ScZr₂Al [#123] was studied in PBEsol, where its resistivity–mean free path product in the basal plane equals 15.74 10⁻¹⁶ Ω m², its ρ0λ along c equals 14.59 10⁻¹⁶ Ω m², its ν (Hill average) equals 0.268, its vL (polycrystal) equals 5.554 km/s, its shear sound speed (polycrystalline) equals 3.127 km/s and its elastic Debye temperature θD equals 379.9 K.
In2Al2PAs3 [Pmm2] was studied in PBEsol+D3(BJ)+SOC, where its atomic volume equals 23.9 Å³/atom.
Within r²SCAN, Nb3ZrTi2N6 [P4/mmm] is found to have an E_form of -1.51 eV/atom.
Within HSE06, Pb₂Hg₄Se₃S₃ [#1] (remark: doubtful: it relaxed to a cell whose proportions differ from the given one's by over 8%) is found to have a calculated band gap of 2.04 eV.
Rb₄CsH₅ [#166] was studied in PET-MAD-S 1.6 (machine-learned potential) (remark: without LO-TO splitting), where its highest optical phonon frequency at Γ equals 737 cm-1.
Cu2HgGeS2Te2 [Fmm2] (+0.8% biaxial strain in the (010) plane) was studied in PBEsol, where its atomic volume equals 23.8 Å³/atom.
SrCaPt₂Ge₆ [#38] was studied in PBEsol+U, where its electronic density of states near the Fermi level (within about 0.2 eV) equals 0.308 states/eV per atom.
Within HSE06, Sr₂Ca₂Cd₂P₂BiSb [#8] (in the Sr₂Ca₂Mg₂P₂BiSb lattice) is found to have a calculated band gap of 0.93 eV.
MgZn4SSe4 [R3m] (at 4.5 GPa) was studied in LDA, where its atomic volume equals 20.6 Å³/atom.
Within PBEsol, Zn₄AlGa₃P₄O₄ [#1] is found to have a calculated band gap of 1.01 eV.
Within sX-LDA, Hg₂Mg₄S₃Se₃ [#156] is found to have a calculated band gap of 1.53 eV.
Within MS-PBEl, Ga3AlN2As2 [Cm] is found to have an E_form of -0.16 eV/atom.